DFT results

Task: estimate the r2SCAN+rVV10 result for an MFM capacitor at V = 0 (film: Pca21 HfO₂ (001), both electrodes: TiC (111) with Ti termination) (8 cation planes thick, rock-salt TiC strained to fit the film, abrupt single-domain model, polarization counted from cubic fluorite, planes counted from the interface that the polarization points away from) (remark: not checked against measurements; the film became distorted at an interface).
Answer: polar cation–anion offset (out of plane, cation plane no. 2) 0.26 Å, polar cation–anion offset (out of plane, cation plane no. 3) 0.27 Å, polar cation–anion offset (out of plane, cation plane no. 4) 0.27 Å, polar cation–anion offset (out of plane, cation plane no. 5) 0.27 Å, polar cation–anion offset (out of plane, cation plane no. 6) 0.27 Å and polar cation–anion offset (out of plane, cation plane no. 7) 0.18 Å

Task: estimate the r2SCAN+rVV10 result for a short-circuited RuAl(110)/Hf₀.₅Zr₀.₅O₂(001)/RuAl(110) capacitor with a ferroelectric Pca2_1 film (8 cation planes thick, ordered alloy, CsCl-type RuAl strained to fit the film, abrupt single-domain model, polarization counted from cubic fluorite, with 1/2 H added for each outermost cation at its top interface, polarized away from the top interface, planes counted from the interface that the polarization points away from) (remark: not checked against measurements).
Answer: polar cation–anion offset (out of plane, cation plane no. 2) 0.28 Å, polar cation–anion offset (out of plane, cation plane no. 3) 0.30 Å, polar cation–anion offset (out of plane, cation plane no. 4) 0.30 Å, polar cation–anion offset (out of plane, cation plane no. 5) 0.30 Å, polar cation–anion offset (out of plane, cation plane no. 6) 0.30 Å and polar cation–anion offset (out of plane, cation plane no. 7) 0.31 Å